Calculated properties

Hf2ZnAl5 (space group Pbam) was studied in r2SCAN meta-GGA, where its formation energy from the elements equals -0.4 eV/atom.
Zr6Pd7Al16 (space group Fm-3m) was studied in r2SCAN meta-GGA, where its formation energy from the elements equals -0.8 eV/atom.
Within r2SCAN+rVV10, Ba3Si4P6 (space group P2_1/m, monoclinic) is found to have a formation energy from the elements of -0.8 eV/atom.
Within r2SCAN meta-GGA, Ti9SnO20 (space group C2/m, monoclinic) is found to have a formation energy from the elements of -3.2 eV/atom.
Mg8Cd8O15Te (space group P1, triclinic) was studied in r2SCANh, where its formation energy from the elements equals -1.8 eV/atom.
Within r2SCAN meta-GGA, Pb2SnO6 (space group C2/c, monoclinic) is found to have a formation energy from the elements of -1.1 eV/atom.
Within HSE06 hybrid DFT, ZnTa2O6 (space group Pbcn) is found to have a formation energy from the elements of -2.6 eV/atom.
Ta2Nb3 (space group Fmmm, orthorhombic) was studied in MS2, where its formation energy from the elements equals 0.0 eV/atom.
Within r2SCAN meta-GGA, SrLa4Sn15 (space group P4/mmm, tetragonal) (treated as non-magnetic) is found to have a formation energy from the elements of -0.5 eV/atom.
Within r2SCAN+D4, ScSbSe3 (space group P2_1/m, monoclinic) is found to have a formation energy from the elements of -1.1 eV/atom.
Ba4BiInO8 (space group Cmmm, orthorhombic) was studied in DFT (PBEsol), where its formation energy from the elements equals -2.2 eV/atom.
CsMn4S8 (space group R-3m, rhombohedral) was studied in r2SCAN meta-GGA, where its formation energy from the elements equals -0.9 eV/atom.
CaPd5Ge2 (space group Immm, orthorhombic) was studied in r2SCAN meta-GGA, where its formation energy from the elements equals -0.6 eV/atom.
ScCoSn (space group Pnma, orthorhombic) was studied in r2SCAN meta-GGA, where its formation energy from the elements equals -0.5 eV/atom.
NaGe3SbTe5 (space group Cm, monoclinic) was studied in r2SCAN+rVV10, where its formation energy from the elements equals -0.2 eV/atom.
Within vdW-DF-cx, BiGeTe3 (space group R-3, rhombohedral) is found to have a formation energy from the elements of -0.1 eV/atom.
Mg16Sn15GeAs16P16 (space group C2) was studied in HSEsol, where its formation energy from the elements equals -0.4 eV/atom.
HgCd7Te8 (space group F-43m, cubic) was studied in r2SCAN+rVV10, where its formation energy from the elements equals -0.5 eV/atom.
Within r2SCAN meta-GGA, Cu3Ga (space group Pmmn, orthorhombic) is found to have a formation energy from the elements of -0.1 eV/atom.
Ag2O3 (space group Fdd2, orthorhombic) was studied in r2SCANh, where its formation energy from the elements equals 0.1 eV/atom. Experimentally, it has a formation enthalpy of 33.89 kJ/mol.
ScAuSi (space group P-6m2, hexagonal) was studied in r2SCAN+rVV10, where its formation energy from the elements equals -0.8 eV/atom.
Within r2SCAN meta-GGA, BiMnO(AsO4) (space group P-1, triclinic) is found to have a formation energy from the elements of -1.6 eV/atom.
kesterite Cu2ZnSiTe4 was studied in r2SCAN meta-GGA, where its formation energy from the elements equals -0.2 eV/atom.
Within r2SCAN+rVV10, Sc2Zn3Al3 (space group Pmmm, orthorhombic) is found to have a formation energy from the elements of -0.4 eV/atom.